Simulation summary

an O vacancy with added 2 F near the interface of amorphous Al2O3 on bixbyite In2O3(001), 1.9 Å into the amorphous Al2O3 from interface 1; HISS (remark: one site in one model; includes a wider rearrangement of the stack; a lower structure may be missing; not checked against measurements); binding energy (positive if bound) relative to 2 free F atoms (Fermi level at the VBM of bixbyite In2O3) 2.00 eV; binding energy (positive if bound) relative to 2 free F atoms (Fermi level at mid-gap of bixbyite In2O3) 5.55 eV; binding energy (positive if bound) relative to 2 free F atoms (Fermi level at the CBM of bixbyite In2O3) 9.10 eV
O vacancy with 2 added F atoms near the amorphous Al2O3/amorphous InGaZn4O7 interface, 0.2 Å into the amorphous Al2O3 from interface 1; r2SCAN (remark: one site in one model; a nearby site is lower; a lower state of another sort isn't counted; a lower structure may be missing; not checked against measurements); passivation energy gain relative to 2 free F atoms (positive = bound), for the Fermi level at E_V in a-InGaZn4O7 6.67 eV; total binding energy with respect to 2 isolated F atoms (positive = stable), Fermi level at the middle of the a-InGaZn4O7 band gap 7.99 eV; total binding energy with respect to 2 isolated F atoms (positive = stable), Fermi level at the a-InGaZn4O7 conduction band edge 9.31 eV
an O vacancy with added 2 F near the interface of amorphous HfO2 on amorphous InGa3Zn2O8, 2.5 Å into the amorphous InGa3Zn2O8 from interface 1; r2SCAN (remark: one site in one model; not checked against measurements); E_bind(2 F) referenced to free atoms, positive for binding, q = 0 for both initial and final states 9.15 eV
O vacancy with 2 added F atoms near the amorphous SiO2/amorphous InGaZnO4 interface, 6.4 Å into the amorphous InGaZnO4 from interface 1; r2SCAN (remark: one site in one model; not checked against measurements); E_bind(2 F) referenced to free atoms, positive for binding, q = 0 for both initial and final states 9.88 eV